| compound | space group | system | theory | remark | result |
|---|---|---|---|---|---|
| (110) Zr$_{3}$Ru$_{4}$In surface | Im$\bar{3}$m, #229 | - | r2SCAN | on the ZrRu side of (110), with the saddle 0.61 eV below the gas | ΔE‡_diss from H$_{2}$O(g) (r²SCAN) 0.00 eV |
| HfB | Cmcm | (001) surface | r2SCAN | - | WF 3.25 eV |
| (100) Sr$_{3}$Ga$_{4}$O$_{9}$ surface | P$\bar{1}$, #2 | - | r2SCAN+D3 | - | semilocal IP 5.52 eV; χ (semilocal DFT) 1.96 eV |
| Pb2Pa2O7 | Cmmm | interstitial H | the study of a defect (r2SCAN, against HSE06's band edges) | - | E$_{form}$ (mid-gap Fermi level, growth conditions favoring the defect) 0.51 eV |
| ZnAlAsS | R3m, #160 | - | the study of doping limits (r2SCAN, against HSE06's band edges) | - | n-type Fermi-level pinning position below the conduction band edge 0.57 eV; p-type doping limit above the VBM 0.31 eV; min(n-type doping limit below CBM, p-type doping limit above VBM) 0.31 eV |
| Fe7PdSe16 | R-3 | - | r2SCAN | - | enthalpy of formation -0.25 eV atom⁻¹ |
| Ta$_{3}$Al$_{2}$N | P4$_{1}$32, #213 | - | r2SCAN+rVV10 | - | bulk elastic modulus 231 GPa |
| (11$\bar{2}$1) Zr$_{6}$CO$_{2}$ surface | P$\bar{3}$1m, #162 | - | r2SCAN | - | surface formation energy 1.66 J m-2 |
| Hg$_{2}$ZnTe$_{3}$ | Cc, #9 | - | HSE06 | - | calculated E$_{g}$^dir 0.58 eV; calculated band-gap energy (incl. SOC) 0.28 eV; density 7.11 g/cm³; ΔE vs. competing phases 5 meV per atom |
| Pt6ZnSb | Fm-3m | (331) surface | PBEsol | - | surface formation energy 1.70 J m-2 |
| MgCd3Se4 | P-43m | (100) surface | r2SCAN+rVV10 | - | surface formation energy 0.60 J m-2 |
| NdSc$_{3}$Hf$_{4}$O$_{14}$ | R$\bar{3}$m, #166 | - | G0W0@r2SCAN | 4f levels left out | G0W0-corrected r2SCAN minimum direct band gap 4.61 eV; difference between the direct and fundamental band gaps (G0W0 from r2SCAN) 0.00 eV |